monoclinic Rb₄HClBr₂ (space group P2/m) by DD-r²SCANH => computed E_g (direct) 6.645 eV
CsCP (space group R3m) by DFT-HSE06 => computed band gap E_g 4.2 eV
monoclinic ordered Cd₀.₄Hg₀.₄Zn₀.₂S₀.₂Te₀.₈ (space group Cm) by SCAN+rVV10 (remark: doubtful: it includes the strain energy of another functional's geometry) => heat of formation -0.3 eV per atom
orthorhombic Sc₂ZrN₃ (space group Immm) by MACE-MPA-0 (machine-learned potential) (remark: without LO-TO splitting) => highest Γ-point phonon frequency 534 cm^-1
rhombohedral YAsO₃ (space group R3m) by DFT-HSE06 (remark: doubtful) => harmonic average of the effective mass of holes over crystal directions 3.312 m_0
Nb2TiMo (space group Fm-3m), on the lattice of Nb2WMo by DFT-r2SCAN => average nearest-neighbor distance 2.792 Å, mean distance d_avg of the 8 nearest atoms from the Ti site 2.792 Å
orthorhombic ScW₅ (space group Cmmm) by DFT-r2SCAN => ρ 16.28 g/cm3, average nearest-neighbor distance 2.726 Å, length of lattice vector a 4.486 Å, b 9.680 Å, cell length c 4.528 Å, mean radius of the first coordination shell around the tungsten site 2.901 Å
tetragonal MgScSe₂ (space group P4/mmm) by DFT-r2SCAN => electronic DOS in a window of about ±0.2 eV centered on the Fermi energy 0.406 states/eV per atom, mean Fermi speed 5.777 10⁵ m/s, polarization-averaged intraband plasma energy 4.383 eV, bare in-plane plasma frequency ω_p,ab 4.569 eV, ω_p ∥ c 3.986 eV, ⟨ρλ⟩ (orientational average) 15.78 10⁻¹⁶ Ω m²
tetragonal Zn₂AsBr (space group I-42d) by DFT-PBEsol => CBM effective mass 0.10 m_0
RaSrSe2 (space group R-3m) by DFT-PBEsol => bulk modulus B 41 GPa
trigonal BaY₂Se₃ (space group P-3m1), in the BaLa₂Se₃ lattice by DFT-PBEsol (remark: without LO-TO splitting) => highest Γ-point phonon frequency 165 cm^-1
tetragonal Rb₂CrBr₄ (space group I4/mmm) by DFT (LDA) => electronic DOS in a window of about ±0.2 eV centered on the Fermi energy 0.136 states/eV per atom, spin polarization around the Fermi energy 100 %, largest local magnetic moment (spin contribution) 3.507 Bohr magnetons
tetragonal Mo₂Ru (space group P4/mmm) by MN15-L => electronic DOS in a window of about ±0.2 eV centered on the Fermi energy 1.232 states/eV per atom
orthorhombic Al₂Ir (space group Pmmm) by DFT-PBEsol => heat of formation -0.6 eV per atom
monoclinic Nb₂Ru₂CN₃ (space group P2/m) by DFT-HSE06 (remark: doubtful: it includes the strain energy of another functional's geometry) => heat of formation -0.2 eV per atom
rhombohedral CdHfN₂ (space group R-3m), ε_biax = -1.6% in the (0001) plane by DFT-r2SCAN (remark: without LO-TO splitting) => highest Γ-point phonon frequency 633 cm^-1
ScInPbCl6 (space group P312) by DFT-HSE06 => heat of formation -1.7 eV per atom
trigonal CV₂ (space group P-3m1), [0001]–[1-100] shear strain: +5.4% by MACE-MPA-0 (machine-learned potential) (remark: without LO-TO splitting) => highest Γ-point phonon frequency 562 cm^-1
trigonal MgCd₂SSe₂ (space group P3m1) by RPA@r²SCAN => heat of formation -1.0 eV per atom
cubic Mo₆AlSn (space group Pm-3) by TM => volume per atom 16 Å3/atom
orthorhombic GaAsO₄ (space group Cmmm) by SevenNet-0 (machine-learned potential) => shear modulus (VRH average) 100.8 GPa, E_VRH 254.2 GPa, Poisson's ratio (Hill) 0.261, v_L (polycrystal) 7.362 km s⁻¹, aggregate shear-wave velocity V_S 4.190 km s⁻¹, Debye temperature derived from elastic moduli 642.4 K
tetragonal ZrTiSi (space group I4/mmm) by DFT-r2SCAN => ab-plane electron-phonon resistivity at 300 K 38.21 μΩ·cm, phonon-limited resistivity along the c axis at 300 K 40.51 μΩ·cm, electron-phonon coupling strength λ 0.549, conduction-electron mean free path at 300 K 3.316 nm
MnNi7 (space group Fm-3m), -2.25% biaxial strain in the (001) plane by DFT-r2SCAN => volume per atom 11 Å3/atom
rhombohedral Ga₇As₄Sb₃ (space group R3m), P = 2 GPa by DFT-PBEsol => lowest Γ-point phonon frequency excluding acoustic modes (imaginary reported as negative) 28.64 cm^-1